First-principles data

Within DFT (r2SCAN), Au1 S1 Se2 Sr1 Y1 [Pm] is found to have an E$_{f}$ of -1.72 eV/atom.
A neutral Lu antisite on the Y site (Lu$_\text{Y}$) in La2 Lu1 O6 Y1 [P2$_{1}$/c] (40-atom cell, chemical potentials of the pure elements) was studied in SevenNet-l3i5 (machine-learned potential), where its formation energy E$_{f}$ equals -0.48 eV.
Within DFT (PBEsol), the F1 La1 P1 Rh1 (100) surface [P4/nmm] (3.9 Å thick) is found to have a density of states N(E) averaged over approximately E$_{F}$ ± 0.2 eV of 0.438 states/eV per atom.
A neutral Zn antisite on the Cu site (Zn$_\text{Cu}$) in Cu1 Mg1 Sc1 Zn1 [F-43m] (simulation box of 32 atoms) was studied in DFT (r2SCAN), where its average outward movement of the atoms coordinating the defect site equals 0.028 Å and its displacement d$_{max}$ of the most displaced host atom equals 0.030 Å.
the As2 Cs1 Rh2 (101) surface [I4/mmm] (3.8 Å thick) was studied in DFT (LDA) (remark: doubtful: it includes the strain energy of another functional's geometry), where its E$_{surf}$ equals 1.07 J/m^2.
Within r2SCAN+D4, the (100) surface of Bi2O2Se [C2/c] (8.3 Å film) is found to have a CBM depth below vacuum of 2.60 eV.
Br4 Cs2 O2 Pu1 [C2/m] was studied in hybrid DFT (HSE06), where its magnetization M equals 0.22 μB per atom.
Within HSEsol, a (0001)-oriented slab of Au1 Cu2 Sn4 (about 9 Å thick, orientation given in the ordered crystal's axes, with indium in place of the outermost tin) is found to have a calculated energy band gap of 0.00 eV.
the As2 In1 Pd7 Sb2 (100) surface [C2/m] (8.1 Å thick) was studied in r2SCAN+D3(BJ)-ATM, where its work function equals 4.54 eV.
Br substituting for N (site 2 of 2) in Ti4AlN3 [P63/mmc] (4.17% Br) was studied in DFT (r2SCAN), where its cell parameter a equals 3.005 Å, its unit-cell edge length c equals 23.58 Å, its mean distance between the dopant and its 6 nearest neighbours equals 2.407 Å and its lattice volume change on a per-atom basis equals 2.430 %.
Within MS0, Bi at the Te position (Bi$_\text{Te}$) (next to 2 Ba and 2 La) in Ba1 La2 Te4 [Cmcm] (on 1 of 16 sublattice sites) (remark: doubtful: it includes the strain energy of another functional's geometry) is found to have a substitutional energy of 2.68 eV.
the Ba2 Ge2 O1 Y2 (100) surface [I4/mmm] (4.6 Å thick) was studied in hybrid DFT (HSE06), where its CBM depth below vacuum equals 1.74 eV.
the As1 Ca1 Ni2 Si1 (100) surface [I4mm] (7.9 Å thick) was studied in BLYP, where its work function equals 3.77 eV.
Within vdW-DF-C09, a neutral Hf monovacancy (V$_\text{Hf}$) in Hf1 Nb1 Zn2 [P4/mmm] (simulation box of 32 atoms) is found to have a density of states N(E) averaged over approximately E$_{F}$ ± 0.4 eV of 0.717 states/eV per atom.
Within hybrid DFT (HSE06), Ba1 Ga2 Mg3 [C2/m] is found to have a density of states N(E) averaged over approximately E$_{F}$ ± 0.4 eV of 0.388 states/eV per atom.
Within DFT (LDA), Al1 As1 Ga2 N2 [Imm2] (remark: doubtful: it includes the strain energy of another functional's geometry) is found to have an E$_{f}$ of -0.53 eV/atom.
the Cu3 Ga2 Hf2 Ni1 (11-20) surface [P3m1] (10.3 Å thick) was studied in hybrid DFT (HSE06), where its work function equals 4.60 eV.
Within PBEsol+DMFT, Ni at the Ru position (Ni$_\text{Ru}$) in Nb1 O6 Ru1 Sr2 [Fm-3m] (on 1 of 4 sublattice sites) is found to have a maximum PM-phase persistent d-shell moment of 1.757 μ_B and a largest unscreened (instantaneous) d-shell local moment of 1.824 μ_B.
Within DFT (r2SCAN), the Al3 Ir1 La1 (100) surface [I4mm] (6.4 Å thick) is found to have an E$_{surf}$ of 1.40 J/m^2.
A (001) film of Cr3Co (about 8 Å thick ({110} on the underlying cubic axes), with Ni for the outermost Co) was studied in DFT (PBEsol) (remark: doubtful), where its mean nearest-neighbor separation equals 2.370 Å, its z$_{max}$ − z$_{min}$ of the atomic positions equals 6.012 Å and its first-neighbor distance from a substitutional site to the film's host atoms equals 2.384 Å.
Cr at the vanadium position (Cr$_\text{V}$) in 211 MAX phase vanadium aluminum carbide (on 1 of 16 sublattice sites) was studied in optB86b-vdW (remark: doubtful: it includes the strain energy of another functional's geometry), where its substitutional energy equals 0.71 eV.
The (10-10) surface of MgHf2Pt4Zn [R-3m] (3.9 Å film) was studied in DFT (r2SCAN), where its work function equals 4.10 eV.
Cd at the Fe position (Cd$_\text{Fe}$) in Ca1 Fe1 O5 Sb1 [C2/c] (on 1 of 4 sublattice sites) was studied in r2SCAN+rVV10, where its substitutional energy equals 2.97 eV.
Within PET-OMat-S (machine-learned potential), a neutral Te monovacancy (V$_\text{Te}$) (5-fold site) in PuTe$_{2}$ (plutonium ditelluride) [P4/nmm] (supercell size: 24 atoms, chemical potential limit: Te-rich) is found to have a formation energy E$_{f}$ of 2.22 eV.
Within DFT (r2SCAN), Ni3 Sb1 Sn2 [Cmcm] is found to have a cell parameter a of 11.82 Å, a cell parameter along the b axis of 6.828 Å, a unit-cell edge length c of 5.050 Å, a crystallographic density D$_{x}$ of 8.722 g cm⁻³, a mean nearest-neighbor separation of 2.559 Å and a shortest interatomic distance d$_{min}$ of 2.525 Å.
Au1 Sb1 Sn4 [C2/c] was studied in HISS, where its calculated energy band gap equals 0.00 eV.
Within hybrid DFT (HSE06), H4 Pd1 Rb2 [I4/mmm] is found to have a m$_{e}$* of 0.88 m_0.
the Ag1 Br2 Cs1 (100) surface [P4/nmm] (10.4 Å thick) was studied in DFT (LDA) (remark: doubtful: it includes the strain energy of another functional's geometry), where its E$_{surf}$ equals 0.23 J/m^2.
Within hybrid DFT (HSE06), the Ba1 Ca1 Cu2 Si2 (11-20) surface [P-3m1] (6.1 Å thick) is found to have a density of states N(E) averaged over approximately E$_{F}$ ± 0.2 eV of 0.357 states/eV per atom.
Within r2SCANh, ZnCrPO5 [P-1] is found to have a calculated widest gap in the density of states around E$_{F}$ of 3.611 eV, a calculated ε(lowest unoccupied) − ε(highest occupied) of 3.611 eV and a largest single-site spin moment (m$_{max}$) of 2.508 μ_B.
The (010) surface of Cd3SeTe2 [Cc] (20.2 Å film) was studied in bond-order (force field), where its E$_{surf}$ equals 0.63 J/m^2.
Er incorporated on the In sublattice in InN [F-43m] (substituted fraction x = 1/16) was studied in DFT (r2SCAN) (remark: doubtful: it includes the strain energy of another functional's geometry), where its substitutional energy equals -2.44 eV.